First-principles data

compound; space group; system; functional; result
MnNi₂AuN; P4/mmm; -; DFT (r2SCAN); computed band gap 0.0 eV
rock-salt ScSe; Fm-3m; biaxial ε∥ = +0.75%, (110) plane; WC+SOC; "density of states within about 0.2 eV of the Fermi level 0.641 states/eV per atom; mean Fermi velocity 6.276 10⁵ m/s"
Ba₄CaSe₅; I4/mmm; -; DFT (r2SCAN); volume 35 Å³/atom
ZnCrF₆; R-3; -; DFT (PBEsol); volume 12 Å³/atom